Computed values

| Formula | Space group | Functional | Remark | ΔE relative to Imm2 [meV/atom] |
|---|---|---|---|---|
| TiPtO<sub>4</sub> | No. 12 | DFT-LDA | doubtful: it includes the strain energy of another functional's geometry | 191.0 |
| copper vanadium selenide (Cu<sub>3</sub>VSe<sub>4</sub>) | No. 31 | DFT (PBEsol) | - | 22.24 |
| LaZnGa | No. 12 | rev-vdW-DF2 | doubtful: it includes the strain energy of another functional's geometry | -4.91 |
| NbMo | No. 221 | PBEsol+SOC | doubtful: it includes the strain energy of another functional's geometry | -28.67 |
| tin monosulfide (SnS) | No. 186 | MACE-MPA-0 (machine-learned potential) | doubtful | 138.5 |